Calculated properties

monoclinic ZrO$_{2}$ [P2$_{1}$/c, monoclinic], H at an interstitial site by HSE06 hybrid DFT (remark: shallow levels aren't counted) => most positive stable net charge 1 e, lowest stable q -1 e
GaAs, As on the Ga site paired with an In-for-Ga substitution by HSE06 hybrid DFT (remark: shallow levels aren't counted) => most positive stable net charge 2 e, lowest stable q 0 e
InGaZnO$_{4}$ [P2/m, monoclinic], N-for-O substitution paired with a Zn vacancy defect, ordered alloy phase by HSE06 hybrid DFT (remark: the host may rearrange around N_O–v_Zn(+5); N_O–v_Zn(+5) may not be converged; N_O–v_Zn can rearrange into a lower defect; shallow levels aren't counted) => most positive stable net charge 5 e
β-Ga$_{2}$O$_{3}$, Ca-for-Ga substitution paired with a F-for-O substitution by HSE06 hybrid DFT (remark: shallow levels aren't counted) => most positive stable net charge 1 e, lowest stable q 0 e